Computed values

Formula  Case  Method  Remark  Harmonic vibrational frequency (intensity-weighted average) [cm-1]
H-terminated Ge(100)-(2×1) (one H per dimer atom)  band of the rock of CH3 bonded to N (the 3rd highest in wavenumber of 3 such; 6 modes per cell) at the reacting site after the step Ge-H* + Hf(NMe2)4 → Ge-Hf(NMe2)3* + HNMe2, lateral cell size 1.3 nm²  rev-vdW-DF2  the product may have lower forms  1049